DFT results

Task: estimate the r2SCAN+rVV10//rev-vdW-DF2 result for the reaction N2H4* → 2 NH2* on Mo(110) precovered with 1.7 PhEt per nm² (1.75 nm² cell, PhEt: ethylbenzene) (remark: the same calculation in rev-vdW-DF2 missed its lab check on clean surfaces' barriers; the search may have missed a lower arrangement of the layer).
Answer: ETS − EIS, with the adsorbed reactant as initial state 0.38 eV and transition-state energy relative to the separately adsorbed products 3.43 eV

Q: What does optB88-vdW//rev-vdW-DF2 give for the reaction CHNH* → CH* + NH* on Ru(0001) (remark: the same calculation in rev-vdW-DF2 missed its lab check)?
A: The ETS − EIS, with the adsorbed reactant as initial state is 0.89 eV.